crystal  symmetry  case  functional  volume [Å³ per atom]
ordered Ba0.5Ca0.5TiO3  P4/mmm  +1.6% [110] uniaxial strain  PBE  12
RuIr3Ni2Si3  P3m1  -  PBEsol  14